{"compound": "aqueous conversion of [Co(OH)2(H2O)4] (octahedral, quartet) to [Co(OH)2(H2O)3] (trigonal bipyramidal, quartet)", "system": "H₂O(l) used to balance the equation", "method": "r²SCAN-D4/SMD//B3LYP-D4 with no outer waters", "remark": "not checked against measurements", "standard Gibbs free energy change at 25 °C [kJ/mol]": -15.7}
{"compound": "aqueous conversion of [Ge(C2H2O3)(OH)2(H2O)] (trigonal bipyramidal, singlet, ligand bound by 1 alcohol O and 1 carboxyl O) to [Ge(C2H3O3)(OH)3] (tetrahedral, singlet, ligand bound by 1 alcohol O, protonated at carboxyl O)", "system": "balanced by liquid water; ligand, in any protonation state: glycolate", "method": "PBE0-D3(BJ)/SMD//B3LYP-D4 with no outer waters", "remark": "not checked against measurements", "standard Gibbs free energy change at 25 °C [kJ/mol]": 7.7}
{"compound": "aqueous conversion of [Co(C10H12N2O8)(H2O)]²⁻ (capped trigonal prismatic, quartet, ligand bound by 2 amine N and 4 carboxyl O) to [Co(C10H12N2O8)]²⁻ (octahedral, quartet, ligand bound by 2 amine N and 4 carboxyl O)", "system": "balanced by liquid water; ligand, in any protonation state: ethylenediaminetetraacetate", "method": "ωB97M-V/SMD//B3LYP-D4 with no outer waters", "remark": "not checked against measurements", "standard Gibbs free energy change at 25 °C [kJ/mol]": -10.0}
{"compound": "aqueous conversion of [Cu(CN)2(H2O)2]⁻ (seesaw, singlet, ligand bound by 2 C) to [Cu(CN)2(H2O)]⁻ (T-shaped, singlet, ligand bound by 2 C)", "system": "balanced by liquid water; ligand, in any protonation state: cyanide", "method": "ωB97M-V/SMD//B3LYP-D4 with 12 explicit outer waters and a learned potential's vibrations", "remark": "not checked against measurements; unsure by about 10 kJ/mol", "standard Gibbs free energy change at 25 °C [kJ/mol]": 5.0}
{"compound": "aqueous conversion of [WO(O2)2(OH)2]²⁻ (distorted pentagonal bipyramidal, singlet, ligand bound by 4 O) to [WO2(O2)2]²⁻ (pentagonal pyramidal, singlet, ligand bound by 4 O)", "system": "balanced by liquid water; ligand, in any protonation state: peroxide", "method": "LC-ωPBE-D3(BJ)/SMD//B3LYP-D4 with no outer waters", "remark": "not checked against measurements", "standard Gibbs free energy change at 25 °C [kJ/mol]": -8.6}
{"compound": "the aqueous conversion of [Si(C2HO4)(OH)3(H2O)] (trigonal bipyramidal, singlet, ligand bound by 1 carboxyl O, protonated at carboxyl O) to [Si(C2O4)(OH)2(H2O)2] (octahedral, singlet, ligand bound by 2 carboxyl O)", "system": "balanced by liquid water; ligand, in any protonation state: oxalate", "method": "LC-ωPBE-D3(BJ)/SMD//B3LYP-D4 with no outer waters", "remark": "not checked against measurements", "standard Gibbs free energy change at 25 °C [kJ/mol]": 10.9}
{"compound": "aqueous conversion of [Ru(C6H12NO4)(H2O)2]²⁺ (octahedral, doublet, ligand bound by 2 alcohol OH, 1 amine N and 1 carboxyl O, protonated at coordinated alcohol O ×2) to [Ru(C6H12NO4)(H2O)3]²⁺ (octahedral, doublet, ligand bound by 1 alcohol OH, 1 amine N and 1 carboxyl O, protonated at alcohol O and coordinated alcohol O)", "system": "balanced by liquid water; ligand, in any protonation state: bicinate", "method": "ωB97M-V/SMD//B3LYP-D4 with no outer waters", "remark": "not checked against measurements", "standard Gibbs free energy change at 25 °C [kJ/mol]": 0.1}
{"compound": "aqueous conversion of [Cu(C2H4N4)(OH)(H2O)3]⁺ (square pyramidal, doublet, ligand bound by 1 ring N, protonated at ring N) to [Cu(C2H4N4)(OH)(H2O)2]⁺ (square planar, doublet, ligand bound by 1 ring N, protonated at ring N)", "system": "balanced by liquid water; ligand, in any protonation state: 3-amino-1,2,4-triazole", "method": "ωB97M-V/SMD//B3LYP-D4 with no outer waters", "remark": "not checked against measurements", "standard Gibbs free energy change at 25 °C [kJ/mol]": 2.3}
{"compound": "aqueous conversion of [Si(C6H4NO2)(OH)4]⁻ (octahedral, singlet, ligand bound by 1 carboxyl O and 1 ring N) to [SiO(C6H4NO2)(OH)2]⁻ (tetrahedral, singlet, ligand bound by 1 carboxyl O)", "system": "balanced by liquid water; ligand, in any protonation state: picolinate", "method": "ωB97M-V/SMD//B3LYP-D4 with no outer waters", "remark": "not checked against measurements", "standard Gibbs free energy change at 25 °C [kJ/mol]": 4.5}
{"compound": "aqueous conversion of [BiF2(H2O)5]⁺ (distorted pentagonal bipyramidal, singlet) to [BiF2(H2O)4]⁺ (octahedral, singlet)", "system": "H₂O(l) used to balance the equation", "method": "r²SCAN-D4/SMD//B3LYP-D4 with no outer waters", "remark": "not checked against measurements", "standard Gibbs free energy change at 25 °C [kJ/mol]": 3.0}
{"compound": "aqueous conversion of [CdCl(OH)(H2O)3] (distorted trigonal bipyramidal, singlet) to [CdCl(OH)(H2O)] (T-shaped, singlet)", "system": "H₂O(l) used to balance the equation", "method": "ωB97M-V/SMD//B3LYP-D4 with no outer waters", "remark": "not checked against measurements", "standard Gibbs free energy change at 25 °C [kJ/mol]": 8.0}
{"compound": "the aqueous conversion of [TiOCl3(OH)]²⁻ (distorted square pyramidal, singlet) to [TiOCl3(OH)(H2O)]²⁻ (octahedral, singlet)", "system": "balanced by liquid water", "method": "PBE0-D3(BJ)/SMD//B3LYP-D4 with no outer waters", "remark": "not checked against measurements", "standard Gibbs free energy change at 25 °C [kJ/mol]": 10.1}
{"compound": "aqueous conversion of [Ta(C6H4O2)2(OH)(H2O)2] (pentagonal bipyramidal, singlet, ligand bound by 4 phenolic O) to [Ta(C6H4O2)2(OH)(H2O)] (octahedral, singlet, ligand bound by 4 phenolic O)", "system": "balanced by liquid water; ligand, in any protonation state: catecholate", "method": "ωB97M-V/SMD//B3LYP-D4 with 12 explicit outer waters and a learned potential's vibrations", "remark": "not checked against measurements; unsure by about 10 kJ/mol", "standard Gibbs free energy change at 25 °C [kJ/mol]": 6.0}
{"compound": "aqueous conversion of [Ru(C4H3O6)(H2O)3] (octahedral, doublet, ligand bound by 1 alcohol O and 2 carboxyl O, protonated at alcohol O) to [Ru(C4H3O6)(H2O)4] (octahedral, doublet, ligand bound by 1 alcohol O and 1 carboxyl O, protonated at alcohol O)", "system": "balanced by liquid water; ligand, in any protonation state: L-tartrate", "method": "PBE0-D3(BJ)/SMD//B3LYP-D4 with no outer waters", "remark": "not checked against measurements", "standard Gibbs free energy change at 25 °C [kJ/mol]": 30.5}
{"compound": "aqueous conversion of [ScF2(H2O)4]⁺ (octahedral, singlet) to [ScF2(H2O)5]⁺ (pentagonal bipyramidal, singlet)", "system": "H₂O(l) used to balance the equation", "method": "PBE0-D3(BJ)/SMD//B3LYP-D4 with no outer waters", "remark": "not checked against measurements", "standard Gibbs free energy change at 25 °C [kJ/mol]": 23.8}
{"compound": "aqueous conversion of [Bi(HO2)2(H2O)4]⁺ (roughly octahedral, singlet, ligand bound by 2 O, protonated at O ×2) to [Bi(HO2)2(H2O)5]⁺ (pentagonal bipyramidal, singlet, ligand bound by 2 O, protonated at O ×2)", "system": "balanced by liquid water; ligand, in any protonation state: peroxide", "method": "r²SCAN-D4/SMD//B3LYP-D4 with no outer waters", "remark": "not checked against measurements", "standard Gibbs free energy change at 25 °C [kJ/mol]": 11.2}
{"compound": "aqueous conversion of [Ge(OH)(H2O)3]⁺ (seesaw, singlet) to [Ge(OH)(H2O)2]⁺ (trigonal pyramidal, singlet)", "system": "H₂O(l) used to balance the equation", "method": "PBE0-D3(BJ)/SMD//B3LYP-D4 with no outer waters", "remark": "not checked against measurements", "standard Gibbs free energy change at 25 °C [kJ/mol]": -7.7}
{"compound": "aqueous conversion of [CeF4(H2O)4] (dodecahedral, singlet) to [CeF4(H2O)2] (octahedral, singlet)", "system": "H₂O(l) used to balance the equation", "method": "r²SCAN-D4/SMD//B3LYP-D4 with no outer waters", "remark": "not checked against measurements", "standard Gibbs free energy change at 25 °C [kJ/mol]": -4.9}
{"compound": "the aqueous conversion of [In(C7H5O2)(H2O)5]²⁺ (octahedral, singlet, ligand bound by 1 carboxyl O) to [In(C7H5O2)(H2O)6]²⁺ (pentagonal bipyramidal, singlet, ligand bound by 1 carboxyl O)", "system": "balanced by liquid water; ligand, in any protonation state: benzoate", "method": "ωB97M-V/SMD//B3LYP-D4 with no outer waters", "remark": "not checked against measurements", "standard Gibbs free energy change at 25 °C [kJ/mol]": 20.6}
{"compound": "the aqueous conversion of [Cu(C2F3O2)(H2O)3] (distorted tetrahedral, singlet, ligand bound by 1 carboxyl O) to [Cu(C2F3O2)(H2O)2] (T-shaped, singlet, ligand bound by 1 carboxyl O)", "system": "balanced by liquid water; ligand, in any protonation state: trifluoroacetate", "method": "ωB97M-V/SMD//B3LYP-D4 with no outer waters", "remark": "not checked against measurements", "standard Gibbs free energy change at 25 °C [kJ/mol]": -8.1}
{"compound": "aqueous conversion of [RuF2(OH)4]²⁻ (octahedral, triplet) to [RuF2(OH)4]²⁻ (octahedral, singlet)", "method": "LC-ωPBE-D3(BJ)/SMD//B3LYP-D4 with no outer waters", "remark": "not checked against measurements", "standard Gibbs free energy change at 25 °C [kJ/mol]": 81.3}
{"compound": "aqueous conversion of [NiF4(H2O)2]²⁻ (distorted octahedral, triplet) to [NiF4]²⁻ (tetrahedral, triplet)", "system": "H₂O(l) used to balance the equation", "method": "LC-ωPBE-D3(BJ)/SMD//B3LYP-D4 with no outer waters", "remark": "not checked against measurements; a species may have a lower form", "standard Gibbs free energy change at 25 °C [kJ/mol]": -4.1}
{"compound": "aqueous conversion of [Mn(SO4)(H2O)5] (octahedral, sextet, ligand bound by 1 sulfuryl O) to [Mn(SO4)(H2O)4] (trigonal bipyramidal, sextet, ligand bound by 1 sulfuryl O)", "system": "balanced by liquid water; ligand, in any protonation state: sulfate", "method": "PBE0-D3(BJ)/SMD//B3LYP-D4 with no outer waters", "remark": "not checked against measurements", "standard Gibbs free energy change at 25 °C [kJ/mol]": 13.1}
{"compound": "aqueous conversion of [Ti(C7H5O2)(OH)3(H2O)2] (distorted octahedral, singlet, ligand bound by 1 carboxyl O) to [Ti(C7H5O2)(OH)3(H2O)] (octahedral, singlet, ligand bound by 2 carboxyl O)", "system": "balanced by liquid water; ligand, in any protonation state: benzoate", "method": "r²SCAN-D4/SMD//B3LYP-D4 with no outer waters", "remark": "not checked against measurements", "standard Gibbs free energy change at 25 °C [kJ/mol]": -4.7}
{"compound": "aqueous conversion of [Co(C3H10N2)(H2O)4]²⁺ (octahedral, quartet, ligand bound by 2 amine N) to [Co(C3H10N2)(H2O)3]²⁺ (trigonal bipyramidal, quartet, ligand bound by 2 amine N)", "system": "balanced by liquid water; ligand, in any protonation state: 1,3-diaminopropane", "method": "ωB97M-V/SMD//B3LYP-D4 with no outer waters", "remark": "not checked against measurements", "standard Gibbs free energy change at 25 °C [kJ/mol]": 13.0}
{"compound": "the aqueous conversion of [Ni(CH3O3S)(H2O)5]⁺ (octahedral, triplet, ligand bound by 1 sulfuryl O) to [Ni(CH3O3S)(H2O)4]⁺ (octahedral, triplet, ligand bound by 2 sulfuryl O)", "system": "balanced by liquid water; ligand, in any protonation state: methanesulfonate", "method": "r²SCAN-D4/SMD//B3LYP-D4 with no outer waters", "remark": "not checked against measurements", "standard Gibbs free energy change at 25 °C [kJ/mol]": 23.1}
{"compound": "aqueous conversion of [CoCl4(H2O)2]⁻ (octahedral, singlet) to [CoCl4(H2O)]⁻ (trigonal bipyramidal, quintet)", "system": "H₂O(l) used to balance the equation", "method": "PBE0-D3(BJ)/SMD//B3LYP-D4 with no outer waters", "remark": "not checked against measurements; a closed shell was kept, though an open one is lower; a structure keeps a stray imaginary mode", "standard Gibbs free energy change at 25 °C [kJ/mol]": -42.7}
{"compound": "aqueous conversion of [MoOF(OH)2(H2O)2] (distorted octahedral, doublet) to [MoOF(OH)2(H2O)] (trigonal bipyramidal, doublet)", "system": "H₂O(l) used to balance the equation", "method": "ωB97M-V/SMD//B3LYP-D4 with no outer waters", "remark": "not checked against measurements", "standard Gibbs free energy change at 25 °C [kJ/mol]": 7.3}
{"compound": "aqueous conversion of [MoO2(H2PO4)(OH)(H2O)2] (distorted octahedral, singlet, ligand bound by 1 phosphoryl O, protonated at phosphoryl O ×2) to [MoO2(H2PO4)(OH)(H2O)] (trigonal bipyramidal, singlet, ligand bound by 1 phosphoryl O, protonated at phosphoryl O ×2)", "system": "balanced by liquid water; ligand, in any protonation state: phosphate", "method": "ωB97M-V/SMD//B3LYP-D4 with no outer waters", "remark": "not checked against measurements", "standard Gibbs free energy change at 25 °C [kJ/mol]": 2.1}
{"compound": "aqueous conversion of [Sn(NO3)(H2O)3]⁺ (seesaw, singlet, ligand bound by 1 O) to [Sn(NO3)(H2O)4]⁺ (square pyramidal, singlet, ligand bound by 1 O)", "system": "balanced by liquid water; ligand, in any protonation state: nitrate", "method": "ωB97M-V/SMD//B3LYP-D4 with 12 explicit outer waters and a learned potential's vibrations", "remark": "not checked against measurements; unsure by about 10 kJ/mol", "standard Gibbs free energy change at 25 °C [kJ/mol]": 11.0}
{"compound": "aqueous conversion of [Sr(SO4)(H2O)7] (dodecahedral, singlet, ligand bound by 1 sulfuryl O) to [Sr(SO4)(H2O)6] (pentagonal bipyramidal, singlet, ligand bound by 1 sulfuryl O)", "system": "balanced by liquid water; ligand, in any protonation state: sulfate", "method": "ωB97M-V/SMD//B3LYP-D4 with no outer waters", "remark": "not checked against measurements", "standard Gibbs free energy change at 25 °C [kJ/mol]": -0.5}
{"compound": "the aqueous conversion of [Ge(C3H4O3)(OH)2(H2O)] (trigonal bipyramidal, singlet, ligand bound by 1 alcohol O and 1 carboxyl O) to [Ge(C3H5O3)(OH)3] (trigonal bipyramidal, singlet, ligand bound by 1 alcohol O and 1 carboxyl O, protonated at carboxyl O)", "system": "balanced by liquid water; ligand, in any protonation state: L-lactate", "method": "ωB97M-V/SMD//B3LYP-D4 with 12 explicit outer waters and a learned potential's vibrations", "remark": "not checked against measurements; unsure by about 10 kJ/mol", "standard Gibbs free energy change at 25 °C [kJ/mol]": 16.0}